When outward migration of fluorine at Ru(0001) (1.7 F atoms/nm², from its most stable site 2.15 to 4.3 Å deep to that on the surface) is calculated with RPBE on rescaled rev-vdW-DF2 geometries (remark: not checked against measurements), the E$_{a}$ (overall, without ZPE) is 1.30 eV. When a C atom (bonded to 3 H and C; C-C 1.51 Å) of intact adsorbed AlMe2(OiPr) on amorphous SiO$_{2}$ surface at a coverage of 4.1 Si-CH$_{3}$ groups per nm² (θ = 0.69 nm⁻²) is calculated with r2SCAN ΔSCF on r2SCAN+rVV10 geometries (remark: not checked against measurements; one small patch, and a learned potential made the glass), the C 1s ΔBE relative to C bound to 3 H and C in gas-phase DMAI is -0.12 eV, the initial-state part of the C 1s shift (relative to C bonded to 3 H and C in gaseous AlMe2(OiPr)) is 0.77 eV and the final-state (screening) part of the C 1s shift (relative to C bonded to 3 H and C in gaseous AlMe2(OiPr)) is -0.89 eV. When HBr adsorbed on hydroxylated β-Ga$_{2}$O$_{3}$(010) with 5.8 terminal OH and 5.8 bridging OH per nm² (coverage 0.73 per nm², reacted: split into Br (on Ga) and H (on O), 1 Br-H bond opened) is calculated with r2SCAN+rVV10 (remark: not checked against measurements; other products may be lower), the reactive adsorption energy from the gas (negative if exothermic) is -1.54 eV. We ran PBEsol ΔSCF on r2SCAN+rVV10 geometries on a C atom (in C2H5Zn; bonded to 3 H and C) of reacted ZnEt2 (split into C2H5Zn (on O) and C2H5 (on Al)) on amorphous Al2O3 with 7.2 OH per nm² (coverage 0.45 per nm²) (remark: not checked against measurements; one small patch, and a learned potential made the glass; the surface is metastable, as it has a lower form; other products may be lower) and found that its core-level C 1s binding-energy shift (relative to C bonded to 3 H and C in gaseous ZnEt2) is -0.87 eV.